Calculated properties

formula, space group, case, functional, remark, result, experiment
orthorhombic HfVO4, Cmmm, "(1 0 0) surface, film thickness 6.5 Å", PBE, -, max. atomic spin moment ms 1.151 Bohr magnetons, -
cubic indium nitride, -, "tin substituting for indium, 1/16 substitution", PBE, -, lattice parameter a 5.039 Å; average distance from the dopant site to its 4 nearest neighbors 2.115 Å; change in cell volume per atom 0.321 %, -
Ga3AlO6, Cm, "neutral Ga-on-Al antisite, 40-atom cell, from the pure elements", PBEsol, -, formation energy 2.87 eV, -
HfN, P63/mmc, "(10-10) surface, 5.4 Å film", PBEsol, -, surface formation energy 2.32 J m⁻², -
orthorhombic TiCoSi, Pnma, "(0 0 1) surface, film thickness 10.4 Å", RPBE, -, work function Φ 3.61 eV, -
rhombohedral In4GaP3As2, R3m, -, PBEsol, -, computed band gap 0.00 eV, -
tetragonal Ga4AlN5, I-4, "carbon substituting for nitrogen (next to 4 Ga), 1/15 substitution", MACE-MPA-0 (machine-learned potential), -, substitutional energy 2.62 eV, -
tetragonal BiCuSeO, P4/nmm, "(1 0 0) surface, film thickness 3.9 Å", TPSS, doubtful: it includes the strain energy of another functional's geometry, surface formation energy 0.42 J m⁻², -
Cs2TiCl3Br3, R3m, "(11-20) surface, 7.4 Å film", PBEsol, -, computed band gap 1.89 eV, -
hexagonal Ta2NbN3, P-62c, "(10-10) surface, film thickness 4.5 Å", PBEsol, -, density of states within about 0.2 eV of the Fermi energy 0.905 states/eV per atom, -
BaSrTi2O6, Pm, "V substituting for Ti (site 2 of 2), 25% V", PBE, "doubtful: the moment doesn't fit the electron count, so bands are partly filled on this k-mesh", computed widest band gap in the vicinity of the Fermi level 1.062 eV; computed E_LUMO − E_HOMO 0.000 eV, "Ba0.5Sr0.5TiO3 (alloy, Pm-3m): optical gap = 3.96 eV (film)"
Pb2SnO3, P21/m, "sheet, 1 layer", rev-vdW-DF2, -, formation energy per atom -1.25 eV atom⁻¹, -
rhombohedral WSTe, R3m, "atomically thin sheet, 4-layer stack", PBE+D3(BJ), -, average nearest-neighbor distance 2.524 Å; thickness excluding van der Waals radii 22.90 Å; average interlayer spacing 6.499 Å, -
monoclinic HfTiSe4, P2_1/m, "(0 1 0) surface, film thickness 7.7 Å", LDA, -, computed Eg (direct) 0.832 eV, -
cotunnite hafnium oxide, -, "(0 0 1) surface, film thickness 6.5 Å", PBE, -, surface formation energy 0.76 J m⁻², -
L11 PtPd, -, "(11-20) surface, film thickness 5.6 Å", r2SCAN, -, density of states within about 0.2 eV of the Fermi energy 1.789 states/eV per atom, -
tetragonal CoNiSi4, P4/mmm, "(1 0 1) surface, film thickness 9.2 Å", PBEsol, -, average nearest-neighbor distance 2.289 Å; height difference between the highest and lowest nuclei in the film 7.620 Å; min. internuclear distance 2.262 Å, -
iridium, -, "(1 1 0) surface, film thickness 8.1 Å", r²SCAN+rVV10, doubtful: it includes the strain energy of another functional's geometry, surface formation energy 3.46 J m⁻², -
orthorhombic Ga2AlAs3, Imm2, "neutral gallium interstitial, simulation box of 30 atoms", PBE, -, largest displacement magnitude among host-lattice atoms 0.210 Å, -
zinc blende SiGe, -, "(1 1 0) surface, hydrogen-terminated film, 3.9 Å thick", PBEsol, -, E_surf with the bulk solid and H2 molecules as reference states 0.245 J m⁻², -
monoclinic W2S3Se, Pm, -, r²SCAN+D3(BJ), -, hole effective mass (harmonic mean over directions) 0.693 m_0, -
cubic barium zirconate, -, "nitrogen substituting for oxygen, with 8.33% nitrogen", PBEsol, -, net spin magnetic moment per cell 1 Bohr magnetons, -
tetragonal sodium zinc antimonide, P4/nmm, "silver substituting for zinc, 1/8 substitution", PBEsol, -, substitutional energy 0.01 eV, -
monoclinic In5GaSe4S2, Cm, "atomically thin sheet, 1-layer-thick film", PBE+D3(BJ), -, average nearest-neighbor distance 2.551 Å; thickness excluding van der Waals radii 5.507 Å; lattice parameter a 3.932 Å; lattice parameter b 20.39 Å, -